DFT results

Within optB88-vdW//rev-vdW-DF2, Co(CH₂CHCH₂)(CO)₃ on Si-terminated CoSi₂(111) with 16.1 preadsorbed Si atoms per nm² (1.49 nm² of surface per periodic cell) (remark: the same calculation in rev-vdW-DF2 missed its lab check on clean surfaces; it binds differently on the clean surface) is found to have an adsorption energy difference from the bare surface (positive if weaker) of -0.36 eV. Within HSE06 hybrid DFT, F on O's site next to Hf on Ge's site in alpha-quartz GeO2 (space group P3121) (in its lowest form at each charge) (remark: not checked against measurements) is found to have an Ω_rel for q = +1 with EF at the valence-band maximum of 13.0 Å3, a charge-state +1 relaxation volume, Fermi level pinned to the conduction band edge of 21.9 Å3, a dE_f/dε_∥ ((001) biaxial strain, tension positive, charge state +1, EF = E_VBM) of -31 meV/%, a minimum ∂E_form/∂ε over orientations, uniaxial tension along [100] with lateral relaxation, charge state +1, Fermi level at Ev of -36 meV/% and a strain coefficient of the formation energy (tension positive) for uniaxial loading along [100] with free lateral relaxation, most positive over orientations, charge +1, Fermi level at EV of 36 meV/%. A nitrogen-on-arsenic substitution neighboring a tellurium-on-arsenic substitution in GaAs (charge +1, Cs symmetry, local vibrational mode: the highest of 3, mainly a stretch of Ga-N) was studied in PBEsol at r2SCAN's lattice, where its vibrational wavenumber in the harmonic approximation using a cell with 64 sites and a single k point equals 478 cm⁻¹. Within rev-vdW-DF2, the reaction SiH2I2* → SiHI2* + H* on Si-terminated IrSi(011) (axes b < a < c) precovered with 4.4 PF3 per nm² (1.57 nm² of surface per periodic cell) (remark: this method missed its lab check on clean surfaces' barriers; the barrier may be too low, as DFT didn't follow the whole path) is found to have an ETS − EIS, with the adsorbed reactant as initial state of 1.40 eV and a saddle-point energy with respect to the gaseous reactant of 1.04 eV. Within r2SCAN+rVV10//rev-vdW-DF2, HCO adsorbed on Ru(0001) precovered with 2.9 CH2CHCH2 per nm² (1.02 nm² cell) (remark: the same calculation in rev-vdW-DF2 missed its lab check on clean surfaces; an adsorbed state may be short-lived) is found to have a formation energy relative to CH₄(g), H₂O(g) and H₂(g) of 1.17 eV. Within r2SCAN+rVV10, a Cl atom (bonded to Al; accepting an H bond from O) of intact adsorbed AlMe2Cl on hydroxyl-covered anatase TiO₂(001) with a terminal OH density of 4.7 × 10¹⁴ cm⁻² (adsorbate coverage of 0.78 per nm²) (remark: the real surface's full reconstruction is left out; at best metastable, as a reacted form is lower) is found to have a bonded Cl–Al distance of 2.20 Å, a d(H···A) of the H-bond accepted from O of 2.16 Å and a height above the topmost non-hydrogen atom of the adsorbate-free surface of 1.8 Å. Within r2SCAN+rVV10, the oxygen vacancy near the interface between a HfO₂/SiO₂ stack and Si₀.₅Ge₀.₅(001) strained to the silicon lattice (0.3 Å into the Si0.5Ge0.5 from interface 1, the upper (001) face of Si0.5Ge0.5 against SiO2, total charge 0, reaction: Si-Si + H2O → Si-OH + H-Si) (remark: one path at one site in one model; not checked against measurements) is found to have an activation energy of the forward reaction of 3.21 eV, an activation energy of the reverse reaction of 1.60 eV and a total-energy change from initial to final state of 1.61 eV. Within rev-vdW-DF2, CCHCHCC* dissociating to CHCHC* + C2* on Al/Cu-terminated η2 CuAl(001) in the b < c < a axis convention (remark: not checked against measurements) is found to have a ΔrE for separately adsorbed species of 1.23 eV. Within r2SCAN on r2SCAN+rVV10 geometries, an O atom (in C3NiO3; bonded to C; O-C 1.13 Å) of the adsorbed product of the step Ni(CO)4 → Ni(CO)3* + CO* on clean (111) surface of platinum (adsorbate coverage of 0.94 per nm²) (remark: the program warned about the relaxation's electronic state; the product may have lower forms; a charge-transfer final state, so the main line may lie higher) is found to have a final-state Bader charge of O, including the core-hole charge of -0.70 e and a number of electrons gained by the adsorbate on core-hole formation from Bader analysis, which overestimates the charge transfer of 0.90. Within RPBE-D3(0) on r2SCAN+rVV10 geometries, one P atom on suspended monolayer hexagonal BN with a hexavacancy of one ring (atom at the site where it lands) is found to have a net spin magnetic moment μs of 1 μ_B. A surface O atom (bonded to H and 3 Mg, and to In of the adsorbate; donating 2 H bonds to O; 0.2 Å above the adsorbate-free surface's top heavy atom) beside intact adsorbed InMe3 on hydroxylated MgO(111) surface with 13.1 bridging OH groups per nm² (adsorbate coverage of 1.09 per nm²) was studied in r2SCAN on r2SCAN+rVV10 geometries, where its Q_Bader of O (ground state) equals -1.46 e and its final-state Bader charge of O, including the core-hole charge equals -0.94 e. Within HSE06 hybrid DFT, F on O's site next to N on O's site in monoclinic ZrO2 (space group P21/c) (charge +1, spin 1/2, on the O site with 3 Zr at a mean 2.09 Å and the O site with 3 Zr at a mean 2.09 Å, about C1 symmetry, nucleus: N with 3 Zr at 2.13 to 2.20 Å, part of the defect and with the most spin) (remark: this charge is never the stable one) is found to have a smallest-magnitude principal value of the ¹⁴N hyperfine tensor of -19.3 MHz, an intermediate-magnitude principal value of the ¹⁴N hyperfine tensor of -19.9 MHz, a largest-magnitude principal component of the nitrogen-14 hyperfine interaction of 89.3 MHz and a core polarisation term of the ¹⁴N isotropic HFCC of -36.9 MHz.